With transition-state theory on PBEsol, we obtain for one adsorbed Cu atom at a B-type step (triangular microfacet) of Cu(111) with an alternating Cu–Ru step edge (remark: the same calculation in r2SCAN+rVV10 missed its lab check on barriers; the added element's arrangement is assumed) a ledge-diffusion hop rate per path along the step bottom at 25 °C of 480000 s⁻¹, a ledge-diffusion hop rate per path along the step bottom at 100 °C of 1.1e+07 s⁻¹, a ledge-diffusion hop rate per path along the step bottom at 250 °C of 3.7e+08 s⁻¹ and a ledge-diffusion hop rate per path along the step bottom at 400 °C of 2.7e+09 s⁻¹.

With transition-state theory on PBEsol with r²SCAN+rVV10's prefactor, we obtain for one adsorbed Ir atom at a B-type step (triangular microfacet) of Ir(111) with an alternating Ir–Ge step edge (remark: the same calculation in r2SCAN+rVV10 missed its lab check on barriers; the adatom is metastable, as it's lower once it enters or rearranges the surface; the added element's arrangement is assumed) a ledge-diffusion hop rate per path along the step bottom at 25 °C of 5.5e-05 s⁻¹, a ledge-diffusion hop rate per path along the step bottom at 100 °C of 0.12 s⁻¹, a ledge-diffusion hop rate per path along the step bottom at 250 °C of 830 s⁻¹ and a ledge-diffusion hop rate per path along the step bottom at 400 °C of 110000 s⁻¹.

With transition-state theory on r²SCAN+rVV10 with PBEsol's prefactor, we obtain for an isolated Mo adatom at a close-packed step edge of Rh(100) (remark: this method missed its lab check on barriers; the program warned about an electronic state; the slab's magnetism may be an artefact) a ledge-diffusion hop rate per path along the step bottom at 25 °C of 8.5e-05 s⁻¹, a ledge-diffusion hop rate per path along the step bottom at 100 °C of 0.20 s⁻¹, a ledge-diffusion hop rate per path along the step bottom at 250 °C of 1400 s⁻¹ and a ledge-diffusion hop rate per path along the step bottom at 400 °C of 190000 s⁻¹.

With transition-state theory on PBEsol with r²SCAN+rVV10's prefactor, we obtain for a single Mo adatom at a close-packed Mo(110) step with Ru occupying half of the edge sites in alternation (remark: the same calculation in r2SCAN+rVV10 missed its lab check on barriers; the added element's arrangement is assumed) a ledge-diffusion hop rate per path along the step bottom at 25 °C of 5.2 s⁻¹, a ledge-diffusion hop rate per path along the step bottom at 100 °C of 1100 s⁻¹, a ledge-diffusion hop rate per path along the step bottom at 250 °C of 530000 s⁻¹ and a ledge-diffusion hop rate per path along the step bottom at 400 °C of 1.6e+07 s⁻¹.